Simulation summary

formula	space group	system	method	result
WMo2S5Te	No. 8	-	vdW-DF-cx	hole mass (harmonic mean over directions) 0.845 m_e
RuBiAs	No. 14	-	SevenNet-0 (machine-learned potential)	volume 22 Å³/atom
Cs2Ba3Cu2Sb2S10	No. 2	Te atom occupying a S lattice site (TeS) (site 1 of 5), 1 in 20	SevenNet-0 (machine-learned potential)	substitution energy 0.6 eV
Heusler FeCo2Ge	No. 225	In atom occupying a Fe lattice site (InFe), 1 in 8	r2SCAN	substitution energy 1.8 eV
SrYCuSe3	No. 11	-	PET-OMat-S (machine-learned potential)	lowest optical phonon at the zone centre (negative if imaginary) 49.25 cm⁻¹
Ti2TaSi6	C222	Nb substituting for Ta, 1 in 4	N12	substitution energy -0.2 eV
TaMnCoGa	F-43m	-	r2SCAN	calculated gap between filled and empty levels 0.167 eV
K3CuC4N4	R3c	As substituting for C (2-fold site), 1 in 8	r²SCAN+D3(BJ)	calculated widest gap near the Fermi level 2.243 eV
ordered In0.5Ga0.5Te	No. 164	freestanding sheet, 1 layer	HSE06+D3	calculated band gap 2.1 eV
TaWS4	No. 51	-	HSEsol	density of states within about 0.4 eV of the Fermi level 0.289 states/eV per atom
VNbMo2O10	P4mm	neutral Mo vacancy, 28-atom cell, from the pure elements	PBEsol	formation energy 8.2 eV
BaPdGe2	R-3m	-	PBEsol	bulk modulus 69 GPa